Calculated properties

formula & space group & functional & result \\
\hline
C16H12O5Zn & P2/c & r²SCAN+rVV10 & nearest neighbours (H–O) 0.99 Å; nearest neighbours (H–C) 1.08 Å; nearest neighbours (C–O) 1.27 Å; nearest neighbours (C–C) 1.35 Å; nearest neighbours (Zn–O) 1.95 Å \\
Na3 Nd2 S6 Y1 & C2/m & DFT-r2SCAN & electron density of states mass 1.4 m_e; effective density of conduction states at 300 K 4e+19 per cm³; distance to the next conduction band 0.38 eV; hole mass 1.4 m_e; hole density of states mass 4.5 m_e; effective density of valence states at 300 K 2.4e+20 per cm³ \\